Simulation summary

Within r²SCAN on r²SCAN+rVV10 geometries, a freestanding (112)-oriented tetragonal HfO2 (P42/nmc) thin film with a thickness of 8 cation layers (HF adsorbed on both surfaces at 3 per 36 Å² each, indexed to lattice parameters 3.6, 3.6 and 5.2 Å) (remark: not checked against measurements) is found to have an energy of the parent bulk crystal relative to the bulk monoclinic (P21/c) phase of 147.5 meV per cation.